Simulation summary

| Formula | Symmetry | Case | Functional | Remark | Work function [eV] |
|---|---|---|---|---|---|
| tetragonal Rh8Pd(1 1 0) | No. 139 | film 11.4 angstroms in thickness | MVS | - | 5.0 |
| tetragonal Si4CGe3(1 0 0) | No. 121 | film 5.2 angstroms in thickness | r2SCAN+SOC | - | 4.6 |
| hexagonal Ti4AuZnC2(11-20) | No. 187 | film 4.5 angstroms in thickness | DFT-PBEsol | - | 3.6 |
| rhombohedral BaLa2Co(11-20) | No. 166 | film 6.0 angstroms in thickness | vdW-DF2 | - | 2.8 |
| YbAl2Ge2 | - | (0001) film, t ≈ 14 Å, outermost Al atoms replaced with Cd | DFT-PBEsol | - | 4.1 |
| monoclinic Fe3Pt2Pd(0 0 1) | No. 10 | film 6.5 angstroms in thickness | DFT (r2SCAN) | - | 4.9 |
| W5Si3-type pentavanadium trisilicide(1 0 1) | - | film 6.3 angstroms in thickness | DFT (r2SCAN) | - | 4.2 |
| MgAl2B6 | - | (10-10) film, thickness ≈ 14 Å, indexed as {11-20} in the underlying hexagonal cell, In substituted for the outermost Al | hybrid DFT (HSE06) | doubtful | 4.1 |
| tetragonal Ni5Cu(1 0 1) | No. 123 | film 4.8 angstroms in thickness | DFT-PBEsol | - | 4.9 |
| Pt2Ag | - | (11-20) film, about 12 Å thick ({110} on the underlying cubic axes), with Li for the outermost Ag | optPBE-vdW | - | 4.6 |
| tetragonal VSiSb(1 0 0) | No. 129 | film 3.5 angstroms in thickness | MVS | - | 4.5 |
| tetragonal RhPt(1 1 0) | No. 141 | film 6.8 angstroms in thickness | DFT-PBEsol | - | 4.9 |
| rhombohedral PdNi3(11-20) | No. 166 | film 7.7 angstroms in thickness | DFT (LDA) | - | 4.6 |
| Ag3CuAl2 | - | (110) film, ~9 Å thick, indexed on the ordered crystal's axes, outermost Ag replaced by Pt | hybrid DFT (HSE06) | doubtful | 4.6 |
| tetragonal CaMg4Pd2(0 0 1) | No. 136 | film 11.0 angstroms in thickness | DFT (r2SCAN) | - | 3.7 |
| Ta4Pt5Zn | P4/mmm | (101) surface, 5.6 Å film | r2SCAN+SOC | - | 4.6 |